According to r2SCAN+rVV10, Nb_6 adsorbed on TMS-functionalized α-cristobalite SiO2(101) (2.4 O-TMS and 2.4 OH groups per nm²) (lowest heaped or upright form) (remark: may include a change of the surface itself; an atom lies within the surface) has a shortest Nb-Nb bond length in the cluster of 2.29 Å, a nearest-neighbor distance to a surface O atom of 2.11 Å, an overall charge state of the cluster from Bader charge analysis of 1.57 e, a cluster-projected net spin moment, Hirshfeld scheme of 0.1 μ_B and a cluster–support adhesion energy, E_adh (gas-phase cluster fixed in the adsorbed geometry as reference, positive for binding) of 3.01 eV.
At the r2SCAN+rVV10 level, a 6-atom Nb cluster on bare TaC(100) (lowest heaped or upright form) shows a shortest Nb-Nb bond length in the cluster of 2.47 Å, a nearest-neighbor distance to a surface C atom of 2.05 Å, an overall charge state of the cluster from Bader charge analysis of 1.79 e, a cluster-projected net spin moment, Hirshfeld scheme of 0.7 μ_B and a cluster–support adhesion energy, E_adh (gas-phase cluster fixed in the adsorbed geometry as reference, positive for binding) of 19.61 eV.